Calculated properties

According to rev-vdW-DF2, one Mg-for-Si substitution 5.1 Å deep in PtSi(011) with Si termination (lattice constants ordered b < a < c) has a height of Mg relative to the top atomic plane of the clean surface of -5.12 Å, a shift of Mg from its lattice site of 0.14 Å, a Mg–Pt nearest-neighbour distance of 2.55 Å, a Mg–Si nearest-neighbour distance of 2.88 Å, an atoms-in-molecules (AIM) charge of magnesium of 1.51 e and a max. host atom displacement of 0.21 Å.
At the rev-vdW-DF2 level, Mg-doped Mo(100) (one substitutional dopant, site 1.4 Å below the surface) shows a height of Mg relative to the top atomic plane of the clean surface of -1.15 Å, a shift of Mg from its lattice site of 0.29 Å, a Mg–Mo nearest-neighbour distance of 2.92 Å, an atoms-in-molecules (AIM) charge of magnesium of 1.40 e and a max. host atom displacement of 0.67 Å.
According to rev-vdW-DF2, Ni/Si-terminated NiSi(111) with one Ni atom 1.7 Å below the surface replaced by Mg (axis convention b < a < c, Mg relaxes away from the substitutional site) (remark: a host atom moved far off its site; metastable, as a structure with a displaced host atom lies lower) has a height of Mg relative to the top atomic plane of the clean surface of -0.75 Å, a shift of Mg from its lattice site of 1.14 Å, a Mg–Ni nearest-neighbour distance of 2.41 Å, a Mg–Si nearest-neighbour distance of 2.65 Å, an atoms-in-molecules (AIM) charge of magnesium of 1.48 e and a max. host atom displacement of 1.44 Å.
According to rev-vdW-DF2, one Mg-for-Al substitution 1.1 Å deep in Al3Ti(110) with Al termination has a height of Mg relative to the top atomic plane of the clean surface of -1.07 Å, a shift of Mg from its lattice site of 0.03 Å, a Mg–Ti nearest-neighbour distance of 2.78 Å, a Mg–Al nearest-neighbour distance of 2.80 Å, an atoms-in-molecules (AIM) charge of magnesium of 1.35 e and a max. host atom displacement of 0.07 Å.
At the rev-vdW-DF2 level, the Mg_Si defect in the first atomic layer of Si-terminated t-WSi2(112) shows a height of Mg relative to the top atomic plane of the clean surface of 0.37 Å, a shift of Mg from its lattice site of 0.37 Å, a Mg–Si nearest-neighbour distance of 2.76 Å, a Mg–W nearest-neighbour distance of 2.77 Å, an atoms-in-molecules (AIM) charge of magnesium of 1.33 e and a max. host atom displacement of 0.10 Å.
At the rev-vdW-DF2 level, the Mg_Ir defect 3.5 Å beneath the Si-terminated (011) surface of IrSi (lattice constants ordered b < a < c) shows a height of Mg relative to the top atomic plane of the clean surface of -3.27 Å, a shift of Mg from its lattice site of 0.25 Å, a Mg–Si nearest-neighbour distance of 2.53 Å, a Mg–Ir nearest-neighbour distance of 2.70 Å, an atoms-in-molecules (AIM) charge of magnesium of 1.53 e and a max. host atom displacement of 0.36 Å.
According to rev-vdW-DF2, Mg_Al in γ-TiAl(110) (Al termination, depth 5.5 Å) (indexed on the four-atom unit cell) has a height of Mg relative to the top atomic plane of the clean surface of -5.52 Å, a shift of Mg from its lattice site of 0.03 Å, a Mg–Al nearest-neighbour distance of 2.83 Å, a Mg–Ti nearest-neighbour distance of 2.88 Å, an atoms-in-molecules (AIM) charge of magnesium of 1.36 e and a max. host atom displacement of 0.07 Å.
At the rev-vdW-DF2 level, Mg-doped Rh(100) (one substitutional dopant, site 1.8 Å below the surface) shows a height of Mg relative to the top atomic plane of the clean surface of -1.85 Å, a shift of Mg from its lattice site of 0.02 Å, a Mg–Rh nearest-neighbour distance of 2.66 Å, an atoms-in-molecules (AIM) charge of magnesium of 1.53 e and a max. host atom displacement of 0.03 Å.